DFT results

Crystal  Space group  Case  Functional  Remark  Result
ScGeBiTe4  -  sheet  HSE06  -  theoretical band gap 1.26 eV
tetragonal FeNi2Ga  P4/mmm  -  HISS  -  theoretical band gap 0.00 eV
tetragonal Rb2NaAuH6  I4/mmm  -  TPSSh  -  theoretical smallest direct gap 3.082 eV
trigonal Cd6Se5Te  P-3m1  -  vdW-DF-cx  doubtful: it includes the strain energy of another functional's geometry  formation energy -0.44 eV/atom
orthorhombic Al3N2As  Cmc2_1  -  GLLB-SC  -  CBM effective mass 0.38 m_e
rhombohedral Nb7Ni  R-3m  on the lattice of Nb7Pt  optPBE-vdW  -  near-Fermi-level density of states (DOS, window half-width ≈ 0.4 eV) 1.043 states/eV per atom
tetragonal Nb8Cr  I4/mmm  -  r2SCAN  -  near-Fermi-level density of states (DOS, window half-width ≈ 0.2 eV) 1.294 states/eV per atom
monoclinic C2H16B9N  P2_1  -  DD-PBE0  -  theoretical band gap 5.75 eV
NaYSSe  R3m  -  MGGAC  -  harmonic mean of the directional hole effective masses 0.632 m_e; median of the energy distribution of optical transitions 6.981 eV
tetragonal Ca2Cu2CoO2S2  I4/mmm  -  MACE-MPA-0 (machine-learned potential)  doubtful: it relaxed to a cell whose proportions differ from the given one's by over 8%  polycrystalline shear modulus in the Voigt-Reuss-Hill approximation 44.25 GPa; Hill Young's modulus EH 112.4 GPa; stiffness matrix element C11 176.4 GPa; stiffness matrix element C12 69.39 GPa; stiffness matrix element C13 43.49 GPa; stiffness matrix element C33 103.5 GPa
rhombohedral Sn2Zn3Se3Te2  R-3m  -  r2SCAN  -  calculated density 6.431 g/cm3; average distance from each atom to its closest neighbor 2.852 Å; a-axis length 4.076 Å; c lattice constant 49.84 Å; avg. NN distance at the Zn site (6 neighbors) 2.828 Å
tetragonal MnFeCoPt  I-4m2  -  PBEsol+DMFT  not the ground state  largest local d moment surviving at long times in the paramagnet 2.442 Bohr magnetons; maximum instantaneous local moment of a d shell 2.993 Bohr magnetons